Computed values

Ca-Hg-Pb compound CaHgPb (space group P6₃/mmc, hexagonal), relaxed using the r2SCAN functional
functional: r2SCAN+SOC
ρ₀λ product along a (constant mean free path approximation): 25.3 ×10⁻¹⁶ Ω m²
(ρ₀λ)_c, constant mean free path: 36.2 ×10⁻¹⁶ Ω m²
ρ_0λ from the directionally averaged conductivity in the constant-mean-free-path approximation: 28.2 ×10⁻¹⁶ Ω m²

adsorbed AlBrCl on the Al-terminated γ-TiAl(110) surface
functional: rev-vdW-DF2
remark: this method missed its lab check
E_form using solid Al and HBr, HCl and H₂ gases as references: -3.58 eV

elementary step SiCl₃* → SiCl₂* + Cl* on the Ru/Si-terminated (110) surface of RuSi in the CsCl structure type
functional: harmonic transition-state theory on r2SCAN+rVV10//rev-vdW-DF2
remark: the same calculation in rev-vdW-DF2 missed its lab check on barriers; the saddle is mainly another motion than the bond's breaking
lg(k_fwd/s⁻¹) at 200 °C: 3.7
lg(k_fwd/s⁻¹) at 300 °C: 5.3
lg(k_fwd/s⁻¹) at 400 °C: 6.5
log10(k_rev/s⁻¹) at 300 °C, per site at unit coverages: 8.7

OH-terminated amorphous TiO₂ (4.1 OH nm⁻²), reaction [C6H5N]H* + Ru(EtCp)2 → [C6H5N]Ru(EtCp)* + EtCpH (Ru(EtCp)2 = bis(ethylcyclopentadienyl)ruthenium) at a full inhibitor layer of aniline (bound by aniline + OH* → C6H6N* + H2O; 2.7 per nm²), surface cell area 1.46 nm²
functional: rev-vdW-DF2//r2SCAN+rVV10
remark: not checked against measurements; one patch of a glass that a learned potential made; the separated products may be too high
E(separated products) − E(separated reactants): 1.37 eV

unimolecular decomposition of the free AsFBr cation to Br + AsF⁺
functional: ωB97M-V//ωB97X-D3(BJ)
remark: not checked against measurements
reaction energy for dissociation at 0 K: 3.25 eV

alpha-quartz SiO₂ (space group P3₂21, trigonal), Fᵢ–P_{Si} complex, charge +1, spin 1/2, about C1 symmetry, nucleus: Si with 4 O at 1.62 to 1.88 Å and 1 F at 1.64 Å, 1.88 Å from the atom with the most spin
functional: PBEsol on HSE06 geometries
remark: HSE06, which gave the structure, may spread the hole too far; the isotropic part lacks core polarization
²⁹Si Fermi contact term: 16.8 MHz
anisotropic part b of the silicon-29 hyperfine interaction (where A∥ = a + 2b): -0.40 MHz

β-Si₃N₄ (space group P6₃/m, hexagonal), Taᵢ, charge +1, spin 1, about S6 symmetry, nucleus: Si with 4 N at 1.72 to 1.76 Å, 3.48 Å from the atom with the most spin, mean of 6 alike
functional: r2SCAN on HSE06 geometries
remark: the isotropic part lacks core polarization
²⁹Si Fermi contact term: -7.12 MHz
anisotropic part b of the silicon-29 hyperfine interaction (where A∥ = a + 2b): -0.42 MHz

amorphous InGaZnO₄ (a-InGaZnO₄), Zn atom (bonded to 5 O; to 4 O without the defect; 3.76 Å from the defect) at an O vacancy holding one H (charge +1; as H on metal; the missing O was bonded to 1 In, 1 Ga and 1 Zn; nearest metals In at 1.9 Å, Ga at 2.3 Å, Zn at 2.4 Å, In at 2.8 Å and In at 3.4 Å)
functional: r2SCAN
remark: not checked against measurements; a learned potential made the glass; without the cell's charged background, about 0.2 eV higher per unit of positive charge; with the core hole its sign may differ
initial-state ΔBE(Zn 1s) vs. the Zn mean in the defect-free film: 0.35 eV
initial-state ΔBE(Zn 1s) vs. the same atom without the defect: -0.18 eV

Au, Fᵢ, lowest-energy structure on the migration pathway
functional: RPBE
remark: the same calculation in PBEsol missed its lab check
principal value of the isotropic elastic dipole tensor, P (positive = expansive): 16.0 eV

GaF₃ + SiH₂Cl₂ → Ga(SiHCl₂)F₂ + HF (silylation, gas phase)
functional: ωB97M-V//ωB97X-D3(BJ)
remark: not checked against measurements
activation enthalpy ΔH‡ at 298 K for the singlet pathway from isolated reactants: 137.1 kJ/mol

Al(N(CH₃)₂)2Cl(ad) → Al(N(CH₃)₂)2(ad) + Cl(ad) on RuAl(100) (Al-terminated)
functional: rev-vdW-DF2
remark: this method missed its lab check
forward activation barrier from the adsorbed reactant: 0.69 eV
energy of the activated complex relative to the reactant in the gas phase: -2.50 eV

the reaction MoCl5(g) + 13/12 Si3H8(g) → MoSi2(s) + 5/4 SiCl4(g) + 13/3 H2(g)
functional: r2SCAN+rVV10//rev-vdW-DF2
remark: this method missed its lab check, putting depositions too far uphill
ΔE_el for the reaction: -5.42 eV
Gibbs free energy change at 200 °C for gaseous reactants and products each at 1 bar: -6.97 eV
Gibbs free energy change at 300 °C for gaseous reactants and products each at 1 bar: -7.25 eV
Gibbs free energy change at 400 °C for gaseous reactants and products each at 1 bar: -7.54 eV

CH₂C(C)O* dissociation into CH₂CO* and C* on Ru(101̄5)
functional: harmonic transition-state theory on RPBE//rev-vdW-DF2
lg(k_fwd/s⁻¹) at 200 °C: -0.4
lg(k_fwd/s⁻¹) at 300 °C: 2.1
lg(k_fwd/s⁻¹) at 400 °C: 3.9
log10(k_rev/s⁻¹) at 300 °C, per site at unit coverages: 7.7

hydroxylated wurtzite ZnO(0001) (5.6 bridging OH/nm²), O atom (in ClMoO2; bonded to Mo) of the adsorbed product of the step O-H* + MoO2Cl2 → O-MoO2Cl* + HCl, coverage 0.92 × 10¹⁴ cm⁻²
functional: r2SCAN ΔSCF on r2SCAN+rVV10 geometries
remark: its lab check passed, but had no case like this; the slab has an unscreened polarization field; the product may have lower forms; less sure, as electrons probably drifted into a level that the hole pulls down
final-state (screening) contribution to the O 1s binding energy shift from the substrate line: 0.04 eV

bare amorphous Al₂O₃ surface, reaction Al* + HCOOH(g) → Al(HCOO)* + H* (on O) at a top Al atom (originally bonded to 3 O), 1.11 nm² supercell
functional: RPBE//r2SCAN+rVV10
remark: not checked against measurements; one patch of a glass that a learned potential made
ΔE_rxn for the ligand-uptake step: -1.78 eV

the aqueous half-reaction [RuF3(OH)2(H2O)]⁻ + e⁻ ⇌ [RuF3(OH)2(H2O)]²⁻
functional: ωB97M-V/SMD//B3LYP-D4 with no outer waters and a literature proton hydration energy
remark: this method missed its lab check; the method's mean absolute error on like measurements is 0.49 V
standard electrode potential vs SHE: 0.02 V